Simulation summary

SOGGA gives VRuPtAu in Pmmm a net spin moment of 0.1 Bohr magnetons per atom. r2SCAN+rVV10 gives Mn7S3Te4 in Imm2 (on the lattice of Zn7S3Te4) a net spin moment of 2.5 Bohr magnetons per atom. WC gives BaMnGe in P4/nmm, no. 129 a net spin moment of 1.2 Bohr magnetons per atom. PBEsol predicts that Fe4Ga3 in I4/mmm, no. 139 (cell parameters taken from Fe4Al3) has a net spin moment of 1.2 Bohr magnetons per atom. When CoFe (Pm-3m) is measured, the saturation moment per atom is 2.5 μB (ordered CsCl type, 298 K, atomically ordered, approximate value). r2SCAN gives B2 CoFe in Pm-3m a net spin moment of 2.4 Bohr magnetons per atom. HSE06+D3(BJ) gives vanadium disulfide (VS2) in R3m, no. 160 ([1-100] axis strained uniaxially by -2.4%) a net spin moment of 0.3 Bohr magnetons per atom. optB88-vdW gives MnSnS4 in P2/m a net spin moment of 0.5 Bohr magnetons per atom. HSEsol gives RuCoPbO6 in P312, no. 149 (pressurized to 6 GPa) a net spin moment of 0.3 Bohr magnetons per atom.